DFT results

Q: What does r2SCAN + spin-orbit coupling give for CsNaPdBi2 [Cmcm, No. 63]?
A: The valence spin splitting is 0.00 meV, the valence spin splitting coefficient α is 0.00 eV Å, the conduction spin splitting is 0.00 meV and the conduction spin splitting coefficient α is 0.00 eV Å.